Calculated properties

crystal & system & method & remark & result \\
\hline
hydroxylated (101) face of α-cristobalite (SiO2) bearing 4.9 Q³ silanols per nm² & etch step (*O)SiF2(CH3) + H2O(g) → *OH + SiF2(CH3)(OH)(g) (H2O breaking the last Si-O back bond), 1.63 nm² slab model & transition-state theory on r2SCAN+rVV10 & this method missed its lab check on barriers & log10 reaction rate (s⁻¹ per free site, from gas, 1 Torr, 250 °C) -6.6; log10 reaction rate (s⁻¹ per free site, from gas, 1 Torr, 600 °C) -3.3; log₁₀ of the surface reaction rate constant k (s⁻¹) from the adsorbed state at 25 °C -13.2; log₁₀ of the surface reaction rate constant k (s⁻¹) from the adsorbed state at 250 °C -2.6; log₁₀ of the surface reaction rate constant k (s⁻¹) from the adsorbed state at 600 °C 3.0 \\
Ge(100)-(2×1):H, one H per surface dimer atom & reaction Ge-H* + Si2Cl6 → Ge-Si(SiCl3)Cl2* + HCl (ligand exchange on a hydrogen-ended surface; SiCl3 = trichlorosilyl), lateral cell area of 1.28 nm² & transition-state theory on RPBE//r2SCAN+rVV10 & not checked against measurements & base-10 logarithm of the per-site rate (s⁻¹, per free site) of barrier crossing from the gas at 1 Torr and 100 °C -32.3; base-10 logarithm of the per-site rate (s⁻¹, per free site) of barrier crossing from the gas at 1 Torr and 200 °C -25.3; base-10 logarithm of the per-site rate (s⁻¹, per free site) of barrier crossing from the gas at 1 Torr and 300 °C -20.7; base-10 logarithm of the per-site rate (s⁻¹, per free site) of barrier crossing from the gas at 1 Torr and 400 °C -17.4 \\